Simulation summary

compound & symmetry & system & method & result & measured \\
\hline
CrAuO4 & P21/m, monoclinic & - & r²SCAN+U & average gold spin moment with its induced spin polarisation included 0.20 μB & - \\
Fe4Zr4Si7 & I4/mmm, tetragonal & - & DFT-r2SCAN & L* value 75; a* value 3; yellowness (b*) 0.00; C* (CIELAB color) 3 & - \\
barium tungsten oxide & I41/amd, tetragonal & - & r²SCAN shifted to the HSE06 gap & index of refraction at 589 nm for light polarized perpendicular to the c-axis 1.78; refractive index n in the crystallographic c direction at λ = 589 nm 1.87 & BaWO4 (tetragonal, I41/a): refractive index = 1.8426 (single crystal, at 589 nm, in the basal plane, 298 K), refractive index = 1.8405 (single crystal, at 589 nm, along c, 298 K) \\
ZnFeGe & Pmmm, orthorhombic & - & DFT-r2SCAN & formation energy from the elements 0.1 eV/atom & - \\
GaNiMgSc & F-43m, cubic & - & DFT-r2SCAN & free-carrier plasma frequency 5.35 eV; Fermi velocity vF (rms) 5.46 ×10⁵ m/s; λ × ρ0 10.0 ×10⁻¹⁶ Ω m² & - \\
V7Ti5 & P-3m1, trigonal & - & DFT-r2SCAN & first-neighbor distance r(V–V) 2.43 Å; shortest Ti–V bond length 2.63 Å; first-neighbor distance r(Ti–Ti) 2.96 Å & - \\
YTiIr2 & Fm-3m & 193Ir Mössbauer spectrum & DFT-r2SCAN & Ir isomer shift δ (vs. Ir metal) 1.27 mm/s; Mössbauer quadrupole splitting of iridium 0.00 mm/s & - \\
Fe5O2F8 & P21, monoclinic & - & r²SCAN+U & Fe 3d orbital occupancy per atom 5.9; centre of gravity of the occupied Fe 3d states with respect to the top of the valence band -4.86 eV; O 2p orbital occupancy per atom 5.2; centre of gravity of the occupied O 2p states with respect to the top of the valence band -3.65 eV; F 2p orbital occupancy per atom 5.7; centre of gravity of the occupied F 2p states with respect to the top of the valence band -5.84 eV & - \\
C11H16Ag4I4N4 & P2/c & - & r²SCAN+rVV10 & me*[010] 0.61 m0; effective mass of conduction electrons along a direction inclined 4° to the reciprocal lattice vector a* 1.9 m0; effective mass of electrons at an angle of 4° to the crystallographic c axis 2.7 m0 & - \\
Ga4Pd2Y3 & C2/m, monoclinic & - & DFT-r2SCAN & imaginary dielectric function ε2 (interband only) at 3 eV 10; imaginary dielectric function ε2 (interband only) at 5 eV 8.4 & - \\
IrNb2S6 & C2/m, monoclinic & - & r²SCAN+rVV10 & elastic stiffness C11 44.1 GPa; elastic stiffness C12 15.3 GPa; elastic stiffness C13 15.4 GPa; elastic stiffness C22 177 GPa; elastic stiffness C23 38.5 GPa; elastic stiffness C33 143 GPa & - \\
Ag5F & Cmmm, orthorhombic & - & DFT-r2SCAN & imaginary dielectric function ε2 (interband only) at 0.5 eV 22; imaginary dielectric function ε2 (interband only) at 0.75 eV 15; imaginary dielectric function ε2 (interband only) at 1 eV 19; imaginary dielectric function ε2 (interband only) at 1.25 eV 11; imaginary dielectric function ε2 (interband only) at 1.5 eV 6.6; imaginary dielectric function ε2 (interband only) at 2 eV 3.7 & - \\
CdAgAsTe3 & Cc, monoclinic & - & r²SCAN+rVV10 & Ag 4d orbital occupancy per atom 9.9; centre of gravity of the occupied Ag 4d states with respect to the top of the valence band -3.85 eV; Cd 4d orbital occupancy per atom 10; centre of gravity of the occupied Cd 4d states with respect to the top of the valence band -8.65 eV; As 4s orbital occupancy per atom 1.8; centre of gravity of the occupied As 4s states with respect to the top of the valence band -10.90 eV & - \\
FeCdBiO4 & Cmcm, orthorhombic & - & DFT-HSE06 & computed band-gap energy 2.9 eV & - \\
C11H13BrN2O & P21, monoclinic & - & r²SCAN+rVV10 & electron m* (∥ a) 3.5 m0; me*[010] 7.4 m0 & - \\
GaMgSc3 & Cmcm, orthorhombic & - & DFT-r2SCAN & Bader partial charge averaged over Mg sites 0.33 e; Bader partial charge averaged over Ga sites -2.87 e & - \\